Calculated properties

Formula	Case	Theory	Remark	Result
Si–O bond breaking by H2O in aqueous solution for Si(CH2NH2)(OH)2–OSiH3, a cluster model of a low-k dielectric film or silane monolayer	associative route in pure H₂O, 3 explicit waters in addition to the reactants	PBE0-D3(BJ)/SMD//B3LYP-D4	this method missed its lab check; the change with temperature is unreliable	common logarithm of the transition-state theory (TST) rate per bond per second in pure water at 160 °C 4.6
Si-O bond-breaking step in wet etching of SiO2 (modeled by the Si(OSiH3)2(OH)-OH cluster) by liquid water	associative route in pure H₂O, 3 explicit waters in addition to the reactants	ωB97M-V/C-PCM//B3LYP-D4	this method missed its lab check; the change with temperature is unreliable	common logarithm of the transition-state theory (TST) rate per bond per second in pure water at 80 °C -3.2; common logarithm of the transition-state theory (TST) rate per bond per second in pure water at 160 °C -2.2
attack of H3PO4(aq) that breaks the Si–N bond of Si(NH2)2(OH)-NHSiH3 (a cluster representing silicon nitride)	3 extra explicit H2O, [etchant] = 1 M, associative pathway	ωB97M-V/C-PCM//B3LYP-D4	this method missed its lab check; the change with temperature is unreliable; probably overstates the barrier, as another protonated group would leave first; ωB97M-V's Si-N barriers are far below those from measured etch rates	log10 of the Eyring rate constant per bond (s⁻¹) at 80 °C and 1 M etchant 3.0; log10 of the Eyring rate constant per bond (s⁻¹) at 160 °C and 1 M etchant 4.7
aqueous cleavage of the Si-H bond of SiH-H on an edge of a ten-atom cage cut from silicon and capped with H, as on a (100) face (a cluster model of silicon) by water (helped by H3PO4)	3 additional explicit water molecules, 1 M etchant, direct pathway without adduct formation	r2SCAN-D4/SMD//B3LYP-D4	this method missed its lab check; the change with temperature is unreliable	log10 of the Eyring rate constant per bond (s⁻¹) at 80 °C and 1 M etchant -7.6; log10 of the Eyring rate constant per bond (s⁻¹) at 160 °C and 1 M etchant -5.8
germanium-silicon bond oxidation by an aqueous etchant of H2O2 plus HF in the GeH(SiH3)2-SiH3 cluster used to model SiGe	3 extra waters included explicitly, relative to the preassociated etchant at 1 M, multistep oxidation path	LC-ωPBE-D3(BJ)/SMD//B3LYP-D4	this method missed its lab check; the change with temperature is unreliable; ωB97M-V's barriers for Ge and SiGe are far above those from measured etch rates	log10(k_Eyring/s⁻¹) per bond at 80 °C with 1 mol/L pre-associated etchant -9.9
the aqueous cleavage of the Si-N bond of Si(NH2)3-N(SiH3)2 (a cluster model of silicon nitride) by HCl	3 further explicit waters, etchant at 1 mol/L, its parts already together, direct path with no adduct	ωB97M-V/C-PCM//B3LYP-D4	this method missed its lab check; the change with temperature is unreliable; another of the molecules may react from a side branch more easily; ωB97M-V's Si-N barriers are far below those from measured etch rates	log10(k_Eyring/s⁻¹) per bond at 80 °C with 1 mol/L pre-associated etchant -1.0
NH3-promoted Si–N hydrolysis of the silicon nitride model cluster SiH(OH)2-NHSiH3 in water	3 extra explicit H2O, [etchant] = 1 M, associative pathway	PBE0-D3(BJ)/SMD//B3LYP-D4	this method missed its lab check; the change with temperature is unreliable; ωB97M-V's Si-N barriers are far below those from measured etch rates	log10 of the Eyring rate constant per bond (s⁻¹) at 80 °C and 1 M etchant 3.7
aqueous-phase scission of the silicon–oxygen bond in SiF3-OSi(OH)3 (a molecular model for SiO2) by the F⁻ ion	6 extra explicit H2O, [etchant] = 1 M, associative pathway	PBE0-D3(BJ)/SMD//B3LYP-D4	this method missed its lab check; the change with temperature is unreliable	log10 of the Eyring rate constant per bond (s⁻¹) at 80 °C and 1 M etchant 7.8
breaking of the Si-Si bond by OH⁻ in aqueous solution (silicon below its native oxide modeled as the cluster Si(OSiH3)(SiH3)2-SiH3)	3 extra explicit H2O, [etchant] = 1 M, associative pathway	r2SCAN-D4/SMD//B3LYP-D4	this method missed its lab check; the change with temperature is unreliable	log10 of the Eyring rate constant per bond (s⁻¹) at 80 °C and 1 M etchant 7.0
silicon-germanium bond oxidation by an aqueous etchant of H2O2 plus HCl in the SiH(GeH3)(OH)-GeH3 cluster used to model SiGe	3 extra waters included explicitly, relative to the preassociated etchant at 1 M, multistep oxidation path	PBE0-D3(BJ)/SMD//B3LYP-D4	this method missed its lab check; the change with temperature is unreliable; ωB97M-V's barriers for Ge and SiGe are far above those from measured etch rates	log10(k_Eyring/s⁻¹) per bond at 80 °C with 1 mol/L pre-associated etchant -0.7
aqueous-phase In–O bond scission by HF + H3O⁺ in the In2O3 model cluster InF2(H2O)-OIn(OH)2(H2O)	reactants plus 3 explicit H2O, preformed etchant complex conc. 1 M, incoming group attaches to the metal first	LC-ωPBE-D3(BJ)/SMD//B3LYP-D4	this method missed its lab check; the change with temperature is unreliable; the metal has fewer neighbors than in many solids, so may react far more easily than its film; the metal may hold too few waters; ωB97M-V's barriers on metals are below measured ones; forms with a further bridge, which can be much lower, were left out	log10(k_Eyring/s⁻¹) per bond at 80 °C with 1 mol/L pre-associated etchant 5.1
silicon nitride wet-etch step in which H2O cleaves the Si-N bond of the model cluster SiF3-N(SiH3)2 in aqueous solution	associative route in pure H₂O, 2 explicit waters in addition to the reactants	DLPNO-CCSD(T)/CBS//B3LYP-D4 plus ωB97M-V/SMD solvation	this method missed its lab check; the change with temperature is unreliable; ωB97M-V's Si-N barriers are far below those from measured etch rates	common logarithm of the transition-state theory (TST) rate per bond per second in pure water at 80 °C 3.0; common logarithm of the transition-state theory (TST) rate per bond per second in pure water at 160 °C 3.0